DFT results

1. amorphous HfO2 with a surface OH density of 6.7 nm⁻², surface O atom (bonded to H and Hf, and to Hf of the adsorbate; 0.9 Å below the adsorbate-free surface's top heavy atom) beside the adsorbed product of the step O-HfCl3* + H2O → O-HfCl2(OH)* + HCl (earlier: HfCl4 binds at O-H and loses Cl as HCl), θ = 0.84 nm⁻²: r2SCAN ΔSCF on r2SCAN+rVV10 geometries (remark: its lab check passed, but had no case like this; one small patch, and a learned potential made the glass; the product may have lower forms) core-level O 1s binding energy (from the vacuum level of the adsorbate-free surface, calibrated to one measured line) 536.62 eV, core-level O 1s binding-energy shift (relative to the substrate's own line) 2.27 eV, initial-state part of the O 1s shift (relative to the substrate's own line) 1.05 eV, final-state (screening) part of the O 1s shift (relative to the substrate's own line) 1.22 eV
2. α-cristobalite SiO2(101) with 4.9 single silanols per nm², surface O atom (bonded to Si, and to Hf of the adsorbate; 0.2 Å above the adsorbate-free surface's top heavy atom) beside the adsorbed product of the step O-Hf(MeCp)2(OMe)* + H2S → O-Hf(MeCp)2(SH)* + MeOH (earlier: Hf(MeCp)2Me(OMe) binds at O-H and loses Me as CH4), coverage 0.61 per nm²: HSE06 ΔSCF on r2SCAN+rVV10 geometries (remark: its lab check passed, but had no case like this; the product may have lower forms) core-level O 1s binding energy (from the vacuum level of the adsorbate-free surface, calibrated to one measured line) 536.35 eV, core-level O 1s binding-energy shift (relative to the substrate's own line) -1.60 eV
3. bare wurtzite ZnO(10-10), surface O atom (bonded to 2 Zn, and to Hf of the adsorbate; 0.1 Å below the adsorbate-free surface's top heavy atom) beside the adsorbed product of the step HfCl3* → HfCl2* + Cl* (earlier: HfCl4 dissociates at its bond to Cl), coverage 0.75 per nm²: r2SCAN ΔSCF on r2SCAN+rVV10 geometries (remark: its lab check passed, but had no case like this; the product may have lower forms) core-level O 1s binding energy (from the vacuum level of the adsorbate-free surface, calibrated to one measured line) 535.64 eV, core-level O 1s binding-energy shift (relative to the substrate's own line) 0.18 eV, initial-state part of the O 1s shift (relative to the substrate's own line) -0.06 eV, final-state (screening) part of the O 1s shift (relative to the substrate's own line) 0.24 eV
4. Ru(0001) (clean surface), O atom (in C9H10O3Ru; bonded to C and Ru) of reacted tricarbonyl(2,3-dimethylbutadiene)ruthenium (split into C8H10O2Ru (on Ru) and CO (on Ru)), θ = 0.99 nm⁻²: r2SCAN ΔSCF on r2SCAN+rVV10 geometries (remark: its lab check passed, but had no case like this; other products may be lower) core-level O 1s binding energy (from the Fermi level, calibrated to one measured line) 530.56 eV
5. amorphous InGaZnO4 with 6.9 OH per nm², surface O atom (bonded to Cl of the adsorbate; accepting an H bond from O; 1.5 Å above the adsorbate-free surface's top heavy atom) beside reacted ClF3 (split into ClF2O (with O from the slab, on In) and F (on In)), coverage 0.86 per nm²: PBEsol ΔSCF on r2SCAN+rVV10 geometries (remark: its lab check passed, but had no case like this; one small patch, and a learned potential made the glass; the surface is metastable, as it has a lower form; other products may be lower; less sure, as electrons probably drifted into a level that the hole pulls down) core-level O 1s binding energy (from the vacuum level of the adsorbate-free surface, calibrated to one measured line) 537.12 eV, core-level O 1s binding-energy shift (relative to the substrate's own line) 2.48 eV
6. bare a-Al2O3, surface O atom (bonded to 2 Al; 1.2 Å below the surface's top heavy atom; one of 4 alike): PBEsol ΔSCF on r2SCAN+rVV10 geometries (remark: one small patch, and a learned potential made the glass) core-level O 1s binding energy (from the vacuum level, calibrated to one measured line) 535.91 eV, core-level O 1s binding-energy shift (relative to the substrate's own line) -0.98 eV
7. Ir(111) with one fcc-bound O atom per four top-layer Ir atoms (2×2 periodicity), O atom (in C5MoO5; bonded to C; O-C 1.15 Å; one of 2 alike) of reacted Mo(CO)6 (split into C5MoO5 (on Ir and O) and CO (on Ir)), θ = 0.98 nm⁻²: PBEsol ΔSCF on r2SCAN+rVV10 geometries (remark: its lab check passed, but had no case like this; other products may be lower) core-level O 1s binding energy (from the Fermi level, calibrated to one measured line) 531.84 eV
8. Mo(110) (clean surface), O atom (bonded to C, and to 2 Mo of the surface) of intact adsorbed CO, θ = 0.89 nm⁻²: PBEsol ΔSCF on r2SCAN+rVV10 geometries core-level O 1s binding energy (from the Fermi level, calibrated to one measured line) 531.82 eV
9. HfO2/SiO2 (both amorphous) between (001)-oriented TiN electrodes with O added at an areal density of 1.7 nm⁻², O atom (bonded to 1 H at 0.99 Å, 1 Si at 1.67 Å and 1 Ti at 2.19 Å; bonded to the added H; 2.1 Å into the amorphous SiO2 from the electrode's outer plane) at interstitial H (2.3 Å into the amorphous SiO2 from the electrode's outer plane) in a stack: LAK ΔSCF on r2SCAN geometries (remark: atoms' shifts narrowly missed their lab check; one small model of the interface; the oxide's binding energies are probably too high) core-level O 1s binding energy (from the Fermi level, calibrated to one measured line) 533.42 eV
10. monoclinic HfO2(001) between Ti3AlC(001) electrodes, O atom (bonded to 4 Hf at 2.06 to 2.33 Å; 3.9 Å into the monoclinic HfO2(001) from the electrode's outer plane) in a stack: LAK ΔSCF on r2SCAN geometries (remark: atoms' shifts narrowly missed their lab check; one small model of the interface; the stack's own moments are left out; the oxide's binding energies are probably too high) core-level O 1s binding energy (from the Fermi level, calibrated to one measured line) 531.84 eV